First-principles data

HSE06 gives the (110) surface plane of NbMo2 (No. 139) (d_slab = 11.2 Å) a work function of 4.47 eV.
r2SCAN+SOC predicts that the (100) surface plane of MgHfBi (No. 129) (d_slab = 6.5 Å) has a work function of 3.91 eV.
LDA predicts that a thin film exposing the (010) face of Mn5Fe (thickness ≈ 11 Å, V substituted for the outermost Mn) has a work function of 5.24 eV.
PBEsol predicts that the (110) surface plane of HfTiMoNi (No. 216) (d_slab = 8.8 Å) has a work function of 4.41 eV.
r2SCAN predicts that the (0001) surface plane of Rh2Pt (No. 164) (d_slab = 13.2 Å) has a work function of 5.21 eV.
r2SCAN gives the (100) surface plane of MgLaRhGe2 (No. 119) (d_slab = 8.3 Å) a work function of 3.32 eV.
LDA predicts that the (001) surface plane of RuGa2 (No. 70) (d_slab = 8.7 Å) has a work function of 4.48 eV.
r2SCAN predicts that the (001) surface plane of FeCo2Al8 (No. 71) (d_slab = 10.6 Å) (remark: not the ground state; doubtful) has a work function of 4.54 eV.